r2SCAN gives NbV3As4Te4 (C2) a total magnetic moment per atom of 0.30 μB per atom.
LDA gives the (100) surface of Mo2CoNi (I4/mmm) (5.5 Å film) a total magnetic moment per atom of 0.09 μB per atom.
optB86b-vdW predicts that monoclinic FeMn2Pd2Ni3 (P2/m, #10) (remark: not the ground state) has a total magnetic moment per atom of 1.61 μB per atom.
r2SCAN predicts that double perovskite strontium cobalt tungstate (I4/m, #87) (remark: not the ground state) has a total magnetic moment per atom of 0.30 μB per atom.
HSE06 gives triclinic RuNi4Ag3 (P1, #1) a total magnetic moment per atom of 0.69 μB per atom.
optB86b-vdW predicts that the (100) tetragonal HfZrCoSi2 surface (I-4m2, #119) (7.6 Å thick film) has a total magnetic moment per atom of 0.01 μB per atom.
SOGGA11 gives Cu2FeSiSe4 (Fmm2) (remark: not the ground state) a total magnetic moment per atom of 0.50 μB per atom.
HSE06 predicts that the (100) tetragonal Rh4Co5 surface (I4/mmm, #139) (7.7 Å thick film) (remark: doubtful: the run may have ended in a false, metastable or unconverged electronic or spin state) has a total magnetic moment per atom of 1.61 μB per atom.
rVV10 predicts that trigonal cobalt(II) fluorosulfate (P-3, #147) has a total magnetic moment per atom of 0.27 μB per atom.
GAM predicts that the (100) orthorhombic In2MnTeO8 surface (Cmmm, #65) (9.9 Å thick film) has a total magnetic moment per atom of 0.14 μB per atom.
vdW-DF2 gives tetragonal MnAgIn2S4 (I-42m, #121) a total magnetic moment per atom of 0.52 μB per atom.
HSE06 predicts that hexagonal Y3MnAl3Ge2 (P-62m, #189) (remark: not the ground state) has a total magnetic moment per atom of 0.35 μB per atom.
LDA predicts that the (11-20) trigonal IrCo3Ni2 surface (P3m1, #156) (7.7 Å thick film) has a total magnetic moment per atom of 1.10 μB per atom.
rVV10 predicts that the (110) CsCl-type uranium antimonide surface (7.8 Å thick film) has a total magnetic moment per atom of 1.55 μB per atom.
PBEsol gives the (110) cubic HfFePtAl surface (F-43m, #216) (6.6 Å thick film) (remark: doubtful) a total magnetic moment per atom of 0.17 μB per atom.
r2SCAN predicts that a (10-10) film of Ta2Nb (~12 Å slab cut parallel to {211} of the cubic parent structure, with V occupying the outermost Ta sites) has a total magnetic moment per atom of 0.52 μB per atom.